Calculated properties

Calculations on SrYPd4Ga2 (P-6m2, no. 187) (wavelength: 800, thickness: 10) with PBEsol, for the best-conducting or the mean polarisation (remark: above a zero of ε1 at 7.14 eV that is too damped to count) yield a first plasmon energy Ep (best-conducting or mean polarisation) of 11.70 eV.